DFT results

Calculations on zirconium trialuminide in I4/mmm (in the TiAl3 lattice) with PET-OMAD-S (machine-learned potential) yield a lowest zone-center optical phonon frequency (negative if imaginary) of 158.0 cm-1.
With SevenNet-l3i5 (machine-learned potential), we obtain for MnCoAgSn in F-43m (remark: without LO-TO splitting) a highest phonon wavenumber at q = 0 (without LO–TO splitting) of 162 cm-1.
With revPBE, we obtain for CdGeSi2O7 in C2 (remark: doubtful) a directionally averaged hole effective mass (harmonic mean) of 2.801 mₑ.
With PBE+U+D3, we obtain for AgCu3OS in R3m a lowest zone-center optical phonon frequency (negative if imaginary) of 52.12 cm-1.